Simulation summary

At the harmonic transition-state theory on optB88-vdW//rev-vdW-DF2 level, the reaction RuO(cymene)* → Ru(cymene)* + O* on Ru(10-15) precovered with 8.9 O per nm² (1.69 nm² cell, cymene: p-cymene) (remark: the same calculation in rev-vdW-DF2 missed its lab check on clean surfaces' barriers; the layer rearranges into a higher form than its reference, and a lower one may exist; the layer has a lower arrangement that the search missed; the search may have missed a lower arrangement of the layer) shows a decadic logarithm of the forward rate coefficient in s⁻¹ at 200 °C of 10.6, a decadic logarithm of the forward rate coefficient in s⁻¹ at 300 °C of 11.0 and a decadic logarithm of the forward rate coefficient in s⁻¹ at 400 °C of 11.2.
At the harmonic transition-state theory on optB88-vdW//rev-vdW-DF2 level, the transfer of one oxygen atom from N2O* to the surface, leaving N2*, on Rh(111) initially covered with 1.9 Cp rings/nm² (simulation cell of 1.57 nm² in the surface plane) (remark: the same calculation in rev-vdW-DF2 missed its lab check on clean surfaces' barriers) shows a decadic logarithm of the forward rate coefficient in s⁻¹ at 200 °C of 12.8, a decadic logarithm of the forward rate coefficient in s⁻¹ at 300 °C of 12.8, a decadic logarithm of the forward rate coefficient in s⁻¹ at 400 °C of 12.9, a 300 °C reverse rate constant per site at unit coverages, log10(k/s⁻¹) of -8.6 and a common logarithm of the reaction probability per surface collision from the gas phase at 300 °C, layer blocking not included of 0.0.
At the harmonic transition-state theory on rev-vdW-DF2 level, the reaction HCOOH* → HCOO* + H* on Ir(111) precovered with 7.8 Cl per nm² (1.03 nm² cell) (remark: this method missed its lab check on clean surfaces' barriers; the search may have missed a lower arrangement of the layer) shows a decadic logarithm of the forward rate coefficient in s⁻¹ at 200 °C of 1.7, a decadic logarithm of the forward rate coefficient in s⁻¹ at 300 °C of 3.2, a decadic logarithm of the forward rate coefficient in s⁻¹ at 400 °C of 4.4, a 300 °C reverse rate constant per site at unit coverages, log10(k/s⁻¹) of 6.6 and a common logarithm of the reaction probability per surface collision from the gas phase at 300 °C, layer blocking not included of -10.0.
According to harmonic transition-state theory on optB88-vdW//rev-vdW-DF2, the ALD surface step MoO2I2* + H* → MoO2I* + HI* on Mo(110) with 10.7 nm⁻² of preadsorbed H (simulation cell of 1.12 nm² in the surface plane) (remark: the same calculation in rev-vdW-DF2 missed its lab check on clean surfaces' barriers; it may split as it lands; the path's real top is probably higher; only an estimate, as no saddle converged; may be too fast, as any rise to the separated fragments isn't counted) has a log10 of the site-normalized forward rate constant in s⁻¹ at unit coverages, 200 °C of -12.4, a log10 of the site-normalized forward rate constant in s⁻¹ at unit coverages, 300 °C of -7.9 and a log10 of the site-normalized forward rate constant in s⁻¹ at unit coverages, 400 °C of -4.7.